Simulation summary

SnAg₂BaTe₃Se in P1 by MACE-MPA-0 (machine-learned potential) -> Debye temperature derived from elastic moduli 133.1 K
YBiC3N6 in R3c by hybrid DFT (HSE06) -> D_calc 3.725 g/cm³, mean NN distance 1.420 Å, a 6.602 Å, cell parameter along the c axis 29.62 Å, mean Y–neighbor distance (6 nearest neighbors) 2.353 Å, mean Bi–neighbor distance (6 nearest neighbors) 2.468 Å
ordered Cs₀.₅K₀.₅PtO₂ in Amm2, (010) surface plane, 10.2 Å thick by hybrid DFT (HSE06) -> work function Φ 3.7 eV
Sn2BiSbSe5 in Cm, (010) surface, 5.8 Å film by hybrid DFT (HSE06) -> theoretical E_g (direct) 1.642 eV